Simulation summary

orthorhombic Pb(NO3)F (Amm2) by r²SCAN+rVV10 => net spin moment 0.0 μ_B/atom
trigonal LiYCu2P2 (P-3m1) by DFT (PBEsol) => volume per atom 14 Å³/atom